DFT results

## clean copper (111) surface, reaction RuO4 → RuO3* + O* at a full inhibitor layer of butyltrihydroxysilane (bound by Si(nBu)(OH)3 → SiC4H11O3* + ½ H2; 5.4 per nm²), 1.48 nm² supercell
rev-vdW-DF2//r²SCAN+rVV10 results
remark: not checked against measurements; a higher saddle may lie on the way; from a constrained structure, not a true saddle; the inhibitors move aside, over an unknown barrier; the reference layer relaxed to a lower form
energy of the transition state with respect to the separated reactants: 2.65 eV
reaction barrier from the adsorbed state: 3.02 eV
shift of the transition-state energy by the inhibitor, inhibited less uninhibited surface, each at its best site: 4.44 eV